Calculated properties

We ran r²SCAN+rVV10 on Pbam Ru5Si3(100) on R-3c Al2O3(0001) and found that its shortest distance across is 1.85 Å and its interface dipole is 0.743 eV.

When an Im-3m Mo(110)/I4_1/amd HfSiO4(110) stack is calculated with r²SCAN+rVV10 with HSE06 band edges (remark: this method failed a lab check: a barrier's change between two metals on one substrate), the electron barrier is 2.41 eV and the hole barrier is 4.88 eV.

We ran r²SCAN+rVV10 on I4/mmm In(110) on P42/mnm SnO2(100), fit 3 and found that its shortest distance across is 2.16 Å and its interface dipole is -1.82 eV.

We ran r²SCAN+rVV10 on Ibam Ba2ZnSb2(110) on P63/mmc SrIn2P2(0001) and found that its work of separation is 0.851 J/m², its shortest distance across is 3.06 Å and its interface dipole is -2.14 eV.

We ran r²SCAN+rVV10 on R3c Ag3AsS3(11-20) covered by Fm-3m KCl(110) and found that its work of separation is 0.479 J/m², its shortest distance across is 2.54 Å and its interface dipole is -1.25 eV.

When F-43m SiGe(110) on top of Fd-3m Si(110) is calculated with r²SCAN+rVV10 with HSE06 band edges, the valence offset (film less substrate) is 0.489 eV and the conduction offset (film less substrate) is 0.381 eV. Measurements on the interface of Si with Si0.5Ge0.5 find a valence band offset of 360 meV (Si0.5Ge0.5's edge is the higher, film, strained, on unstrained Si (y = 0), error 60 meV, in situ x-ray photoemission) and a conduction band offset of 185 meV (Si0.5Ge0.5's edge is the higher, film, 298 K, strain-symmetrized superlattice, I-V transport).

We ran r²SCAN+rVV10 with HSE06's edges on NbMo2BC in Cmcm, No. 63 (partner: GaN(10-10)) and found that its Schottky barrier for electrons against GaN(10−10) by r2SCAN+rVV10 with HSE06's edges is 1.22 eV and its Schottky barrier for holes against GaN(10−10) by r2SCAN+rVV10 with HSE06's edges is 2.02 eV.

We ran r²SCAN+rVV10 on P3_121 Te(10-10) covered by P6_3/mmc WSe2(0001), lattice match 2 and found that its work of separation is 0.259 J/m², its shortest distance across is 3.45 Å and its interface dipole is 0.00261 eV.

When the Ir(111)/HfO2(210) (polar orthorhombic hafnia type) interface is calculated with r²SCAN+rVV10 (remark: this method failed a lab check: a work of adhesion's change between two substrates), the work of separation is 1.51 J/m², the work of adhesion (at most twice the metal's surface energy) is 1.51 J/m² and the contact angle is 119 degrees.

When ZnIn2SnN4 in Pmn2_1, No. 31 is calculated with r²SCAN, the shear modulus is 62 GPa and the Young's modulus is 163 GPa.

We ran r²SCAN+rVV10 on Fd-3m Y2Ti2O7(110) covered by Fm-3m Au(110) and found that its shortest distance across is 2.27 Å and its interface dipole is 1.04 eV.

When C2/c ZnSiO3(100) covered by R-3c InF3(0001) is calculated with r²SCAN+rVV10, the shortest distance across is 2.00 Å.